Calculated properties

Ni (nickel), (001) surface, 10.6 Å slab by LDA -> electron work function 4.98 eV; vs measured: work function 5.22 eV ((001) face)
ZrVF6 (I4/mmm, tetragonal), La on the Zr site (La_Zr), 1 out of 4 by GGA-PBEsol (remark: doubtful) -> total spin moment m_s of the cell 0.430 Bohr magnetons, largest atomic spin magnetic moment 1.922 Bohr magnetons
MnNi2Al (Fm-3m, cubic) by GGA-PBEsol -> total magnetic moment per atom 1.00 μ_B/atom
Ga3AlN3As (P3m1), O substituting for N (site 3 of 3), 1 in 12 by SCAN (remark: doubtful: it includes the strain energy of another functional's geometry) -> ΔE_sub -0.98 eV